DFT results

[r²SCAN+rVV10] HfY4N5 [I4/m, tetragonal]: bulk modulus = 193 GPa
[DFT (LDA)] ZnZr3N [Cmcm, orthorhombic], (011) slab: work function = 3.78 eV
[r²SCAN+rVV10] Nd2SiS [Cmcm, orthorhombic]: volume = 23.9 Å³/atom
[hybrid DFT (HSE06)] ScAlB2O6 [R-3, rhombohedral], point defect Va_{O}⁰, O-rich: formation energy = 6.85 eV